Rh$_{3}$P$_{2}$ (space group P$\bar{4}$m2) by r2SCAN meta-GGA -> unit cell dimension a 3.345 Å, lattice constant c 6.204 Å, density 8.867 g/cm³, mean nearest-neighbour (NN) spacing 2.316 Å
Heusler AlPd$_{2}$Zr (space group Fm$\bar{3}$m) by r2SCAN meta-GGA -> unit cell dimension a 6.423 Å, density 8.299 g/cm³, mean nearest-neighbour (NN) spacing 2.781 Å, min. Pd–1NN distance 2.781 Å, largest Pd–ligand distance in the first coordination shell 2.781 Å [observed: a = 6.39 Å (L2_1, polycrystal, powder XRD Rietveld)]
AlGa$_{2}$InP$_{4}$ (space group P$\bar{4}$2m) by r2SCAN meta-GGA -> unit cell dimension a 5.561 Å, lattice constant c 5.580 Å, density 3.898 g/cm³, mean nearest-neighbour (NN) spacing 2.395 Å, min. In–1NN distance 2.512 Å, largest In–ligand distance in the first coordination shell 2.512 Å
CdAg$_{2}$Se$_{4}$ (space group I4$_{1}$/a), P = 6 GPa by r2SCAN meta-GGA -> unit cell dimension a 6.323 Å, lattice constant c 14.67 Å, density 7.291 g/cm³, mean nearest-neighbour (NN) spacing 2.523 Å, min. Ag–1NN distance 2.580 Å, largest Ag–ligand distance in the first coordination shell 2.640 Å
ZrSc$_{3}$ (space group I4/mmm) by r2SCAN meta-GGA -> unit cell dimension a 4.623 Å, lattice constant c 9.026 Å, density 3.892 g/cm³, mean nearest-neighbour (NN) spacing 3.230 Å, avg. distance from Zr to its 12 NNs 3.243 Å
LiAu$_{3}$Y$_{4}$ (space group P4/mmm) by r2SCAN meta-GGA -> unit cell dimension a 3.629 Å, lattice constant c 14.43 Å, density 8.331 g/cm³, mean nearest-neighbour (NN) spacing 3.080 Å, min. Li–1NN distance 3.241 Å, largest Li–ligand distance in the first coordination shell 3.629 Å
lithium niobate-type TiMgO$_{3}$ by r2SCAN meta-GGA -> unit cell dimension a 5.069 Å, lattice constant c 13.74 Å, density 3.916 g/cm³, mean nearest-neighbour (NN) spacing 1.888 Å, min. O–1NN distance 1.849 Å, largest O–ligand distance in the first coordination shell 2.141 Å [observed: a = 5.077, c = 13.716 Å (LiNbO3-type, quenched from 21 GPa and 1600 °C, measured at ambient pressure, powder X-ray diffraction); TiMgO3 (R-3): density = 3.85 g/cm³]
Cd2HgZnSe4 (space group P-4m2) by r2SCAN meta-GGA -> unit cell dimension a 4.245 Å, lattice constant c 12.16 Å, density 6.115 g/cm³, mean nearest-neighbour (NN) spacing 2.589 Å
CaRb$_{2}$Cl$_{2}$I$_{2}$ (space group I4/mmm), (001) in-plane biaxial strain of +1% by r2SCAN meta-GGA -> unit cell dimension a 5.432 Å, lattice constant c 18.51 Å, density 3.257 g/cm³, mean nearest-neighbour (NN) spacing 3.096 Å, min. Ca–1NN distance 2.716 Å, largest Ca–ligand distance in the first coordination shell 2.716 Å
GaIn$_{3}$PSb$_{3}$ (space group Pm) by r2SCAN meta-GGA -> unit cell dimension a 7.691 Å, b 4.448 Å, lattice constant c 7.731 Å, density 5.402 g/cm³, mean nearest-neighbour (NN) spacing 2.633 Å, angle β between the conventional lattice vectors a and c 109.6 degrees
SnZnCu$_{2}$S$_{4}$ (space group P$\bar{4}$2m) by r2SCAN meta-GGA -> unit cell dimension a 5.405 Å, lattice constant c 5.424 Å, density 4.604 g/cm³, mean nearest-neighbour (NN) spacing 2.320 Å, avg. distance from S to its 4 NNs 2.345 Å [observed: SnZnCu2S4 (tetragonal, I-4): density = 4.49 g/cm³]
Ag2HgSiTe4 (space group Pmn21) by GGA-PBEsol -> unit cell dimension a 8.768 Å, b 7.630 Å, lattice constant c 7.297 Å, density 6.496 g/cm³, mean nearest-neighbour (NN) spacing 2.613 Å, avg. distance from Te to its 4 NNs 2.713 Å